{"compound": "BaYAgTe3", "space_group": "Cmcm", "method": "an optimally tuned hybrid (PBE-based)", "tuned fraction of short-range exact exchange [%]": 35.4, "spread of the Wannier function used for tuning [Å²]": 3.20}
{"compound": "RuIrO₅", "space_group": "C2/m, no. 12", "method": "r2SCAN+rVV10", "E_form [eV atom⁻¹]": -0.93}
{"compound": "Co₃Ga₄", "space_group": "R3̄m, no. 166", "method": "r²SCAN", "bulk modulus K [GPa]": 142}
{"compound": "Ir₄Ge₃", "space_group": "I4̄3d, no. 220", "system": "(211) facet", "method": "r²SCAN", "γ_surf [J/m²]": 0.11}